Simulation summary

Hartree-Fock predicts that In<sub>6</sub>P<sub>4</sub>SbAs (Cm, #8) has an enthalpy of mixing ΔH<sub>mix</sub> from the Cm end members In<sub>3</sub>P<sub>2</sub>As and In<sub>3</sub>P<sub>2</sub>Sb of 3.054 meV per atom.